{"compound": "MgZr₃Tc₈", "space_group": "P3m1", "method": "r2SCAN", "volume [Å³ per atom]": 17}
{"compound": "SrGa₂O₄ (strontium gallate)", "space_group": "P2₁/c", "method": "r2SCAN with the gap of HSE06, with independent particles", "film's extinction coefficient k at 193 nm": 0.27, "film's refractive index n at 193 nm": 2.00}
{"compound": "Cs₇Cu₇O₁₂(O₂)₂ (001) surface", "space_group": "P1̄", "method": "r2SCAN+U", "surface energy [J/m²]": 0.1}
{"compound": "TlAgO2", "space_group": "I4/mmm", "method": "r2SCAN", "net moment [μB per atom]": 0.0}
{"compound": "AlHf₆O₉N₃", "space_group": "R3", "method": "r2SCAN", "energy of formation [eV per atom]": -3.2}
{"compound": "Ni5Si3", "space_group": "Amm2", "method": "r2SCAN", "bulk modulus [GPa]": 181}
{"compound": "HfOS (hafnium oxysulfide)", "space_group": "P2₁3", "method": "r2SCAN", "bulk modulus [GPa]": 151}
{"compound": "Sr₂Pd (010) surface", "space_group": "Pnma", "method": "r2SCAN", "work function [eV]": 2.5}